According to r²SCAN+rVV10, YNiCl in R-3m, #166 has a magnetization M of 0.0 Bohr magnetons per atom.
According to r²SCAN, Hf4ZrC4N in C2/m has a magnetization M of 0.0 Bohr magnetons per atom.
At the r²SCAN level, Pd6AuHg in C2/m shows a magnetization M of 0.0 Bohr magnetons per atom.
At the r²SCAN0 level, Rb2Y3BO4N2 in R-3m shows a magnetization M of 0.0 Bohr magnetons per atom.
At the r²SCAN+rVV10 level, Sr2CdS3 in P2/m, #10 shows a magnetization M of 0.0 Bohr magnetons per atom.
At the r²SCANh level, Li3NbMo2Se4 in P-1, #2 shows a magnetization M of 0.0 Bohr magnetons per atom.
According to r²SCAN+rVV10, CsHf10Te4 in P4/mmm, #123 has a magnetization M of 0.0 Bohr magnetons per atom.
At the r²SCANh level, Ca4CuAsS3 in P63/mmc shows a magnetization M of 0.0 Bohr magnetons per atom.